First-principles data

When a surface Hf atom (bonded to 6 O, and to S of the adsorbate; 3.3 Å below the adsorbate-free surface's top heavy atom) beside intact adsorbed BuSH on OH-terminated amorphous HfO2 (6.7 OH nm⁻²) (coverage 0.84 per nm²) is calculated with HSE06 ΔSCF on r2SCAN+rVV10 geometries (remark: its lab check passed, but had no case like this; one small patch, and a learned potential made the glass; its calibration, in a metal, may not carry over; less sure for a transition metal in a compound), the Hf 4f7/2 XPS peak position on a binding-energy scale zeroed at the adsorbate-free surface's vacuum level and calibrated with one measured line is 20.72 eV.